Compound, Space group, System, Functional, Remark, Result, measured
Au6InSb, Pmm2, -, PBEsol, -, heat of formation -0.05 eV atom⁻¹, -
AlInZn4O7, P63/mmc, -1.6% uniaxial strain along [1-100], PBEsol, -, electron effective mass m* 0.23 m_0, -
AlBaGeF, P4/nmm, -, r2SCAN, -, theoretical VBM–CBM gap 0.00 eV, -
Al4GaSb2As3, I-4m2, -, HSE06, -, atomic volume 25.2 Å³/atom, -
GaCu2Pd4Y, R-3m, -, vdW-DF3-opt2, doubtful: it includes the strain energy of another functional's geometry, heat of formation -0.54 eV atom⁻¹, -
Ni2Ge, P4/nmm, +2% biaxial strain in the (001) plane, LDA (VWN), -, theoretical VBM–CBM gap 0.00 eV, -
ZnIr3V2, P4/mmm, -, PET-OMat-S (machine-learned potential), -, heat of formation -0.44 eV atom⁻¹, -
CdFe2Ti, P4/mmm, -, MACE-MPA-0 (machine-learned potential), -, Hill shear modulus 54.34 GPa; VRH-averaged elastic modulus E 142.4 GPa; C11 202.3 GPa; C12 51.45 GPa; C13 115.8 GPa; C33 160.9 GPa, -
SnTi2, P63/mmc, -1.5% uniaxial strain along [11-20], PET-MAD-S 1.6 (machine-learned potential), -, strain energy 2.160 meV/atom; uniaxial stress (tension positive) -2.476 GPa, -
SnSeO, P31, -, PET-MAD-S 1.6 (machine-learned potential), -, C44 17.42 GPa; ν_VRH 0.275; polycrystalline longitudinal sound velocity 2.877 km/s; transverse wave speed cT in a polycrystalline solid 1.604 km/s; θD from elastic constants 181.2 K, -
BClBrI, P21/m, "+1% biaxial strain in the (010) plane, other dimensions held", HSE06+D3, -, theoretical VBM–CBM gap 4.57 eV, -
wurtzite GaAs, P63mc, -, LDA, -, electron effective mass m* 0.03 m_0, GaAs (F-43m): electron mass 0.067 m_e (bulk)
ReWSeS3, -, two-dimensional structure, LDA, doubtful: it includes the strain energy of another functional's geometry, heat of formation -0.60 eV atom⁻¹, -
chalcopyrite CdSnAs2, I-42d, -1% uniaxial strain along [100], r2SCAN, -, unit-cell edge length c 12.08 Å; density ρ 5.584 g/cm3; avg. NN distance rNN 2.632 Å; d_min(Cd–first shell) 2.656 Å; first-shell Cd bond distance (max.) 2.656 Å; strain averaged over the two transverse directions 0.376 %, "unstrained CdSnAs2 (chalcopyrite, I-42d): a = 6.093, c = 11.936 Å (300 K), density 5.72 g/cm³"
LaHBrI, P-3m1, on the lattice of YHBrI, GW (G₀W₀@HSE06), -, theoretical VBM–CBM gap 4.69 eV, -
Cd3MgTe4, P-4m2, on the lattice of MgZn3Te4, r²SCANh, -, theoretical lowest direct bandgap 2.688 eV, -
CdZnCu4Si2S4Se4, P1, -, r2SCAN, -, first-shell S bond distance (max.) 2.542 Å, -
Ga2Al2B3As7, R3m, +1.5% biaxial strain in the (0001) plane, PET-OMAD-S (machine-learned potential), -, strain energy 4.390 meV/atom; average in-plane stress (tensile positive) 2.506 GPa, -
TaPt3, I4/mmm, -, HSEsol, -, softest optical mode frequency at q = 0 (negative if unstable) 78.05 cm⁻¹, -
NiAs-type BaO, P63/mmc, -2% biaxial strain in the (10-10) plane, LDA, -, electron effective mass m* 0.50 m_0, "unstrained BaO (phase not stated): electron mass 0.59 m_e (600 K, Hall mobility)"
CuCoP, F-43m, on the lattice of CoCuAs, PET-OMat-S (machine-learned potential), -, polycrystalline longitudinal sound velocity 4.452 km/s; transverse wave speed cT in a polycrystalline solid 2.539 km/s; θD from elastic constants 347.2 K, -
SnGe3O8, C2/m, -, r2SCAN, -, harmonic mean of the directional hole effective masses 1.354 m_0, -
LiSb3O4Br2, Amm2, "+2% biaxial strain in the (100) plane, other dimensions held", r2SCAN, -, theoretical VBM–CBM gap 2.04 eV, -
GaAgPd4, Cmmm, -, GAM, -, atomic volume 16.1 Å³/atom, -
GaAlNp, P6/mmm, P6/mmm order with 20% unlike pairs, HISS, -, magnetization M 1.37 μB/atom, -
W2CoPd4Cu, P4/mmm, -, r2SCAN, -, heat of formation 0.31 eV atom⁻¹, -
Sn2Co2Ca, I4/mmm, -, LDA, -, electronic density of states near the Fermi level (within about 0.2 eV) 0.662 states/eV per atom, -
SnAuCu, I4/mmm, +2% biaxial strain in the (001) plane, r2SCAN, -, lattice parameter along the a axis 4.203 Å; unit-cell edge length c 12.53 Å; density ρ 11.39 g/cm3; avg. NN distance rNN 2.681 Å; d_min(Cu–first shell) 2.654 Å; first-shell Cu bond distance (max.) 2.972 Å, -
Sc4BiSe3, Pmmm, -, PBEsol, -, electronic density of states near the Fermi level (within about 0.4 eV) 0.562 states/eV per atom; total-energy difference E − E(ordered I4/mmm) -14.80 meV/atom, -
Pb3Ta3C4Ge2, Pmm2, -, optPBE-vdW, doubtful: it includes the strain energy of another functional's geometry, heat of formation 0.89 eV atom⁻¹, -
TcUC2, Pnma, +1.5% shear strain between [001] and [100], PBEsol, -, electronic density of states near the Fermi level (within about 0.4 eV) 1.157 states/eV per atom; strain energy 1.235 meV/atom; shear stress component 2.281 GPa, -
Ni3V, P63/mmc, -, r2SCAN, -, density ρ 8.674 g/cm3; avg. NN distance rNN 2.464 Å; lattice parameter along the a axis 4.937 Å; unit-cell edge length c 4.117 Å; avg. NN distance at the Ni site (12 neighbors) 2.486 Å, -